Calculated properties

O vacancy at the 180° domain wall on (010) in polar orthorhombic (Pca2₁) Hf0.5Zr0.5O2, with the tetragonal pattern kept and the polar layers in register, cations ordered in planes that alternate along c, at +1% biaxial strain across the polar axis, charge +2, defect at (0.25, 0.75, 0.25) of the non-polar parent's cell, 3-fold O site, one defect per 53 Å² of wall
functional: r2SCAN+rVV10
remark: not checked against measurements; the periodic cell distorts the wall's potential step; the wall slides freely from some places; the wall is held partway through a step, so it depends on the defects' spacing; uncorrected for its images' field, which can attract the wall
domain-wall binding energy of the defect (positive = bound): 0.537 eV